DFT results

barium manganate(V) (Ba3Mn2O8) (R-3m), neutral Mn vacancy, manganese-rich environment by r2SCAN+U (remark: ends as another defect, in which one O atom has moved into the empty site) → energy of formation 8.14 eV
YAgSn (P63mc), neutral Ag vacancy, Ag-rich by r2SCAN meta-GGA → energy of formation 0.81 eV
manganese disulfide (MnS2) (Pnnm), neutral Mn vacancy, manganese-rich environment by r2SCAN meta-GGA → energy of formation 3.01 eV
Zr9S2 (I4_1/amd), neutral Zr vacancy, 16h site at (0, 0.1, 0.3), Zr-rich conditions by r2SCAN meta-GGA → energy of formation 2.19 eV
calcium cyanamide (CaCN2) (R-3m), neutral N vacancy, nitrogen-rich environment by r2SCAN meta-GGA → energy of formation 3.75 eV
cubic strontium fluoride, neutral Sr vacancy, strontium-rich environment by r2SCAN meta-GGA → energy of formation 15.18 eV
D0c Pt3Al, neutral Pt vacancy, 8h site at (0.21, 0.71, 0), Pt-rich conditions by r2SCAN meta-GGA → energy of formation 1.45 eV
La3NbO7 (Cmcm), neutral Nb vacancy, niobium-rich environment by r2SCAN meta-GGA → energy of formation 15.24 eV